At the r2SCAN meta-GGA level, ordered Al0.5Ga0.5 (space group Cmcm, no. 63) shows a cell volume per atom of 18.2 Å³ per atom.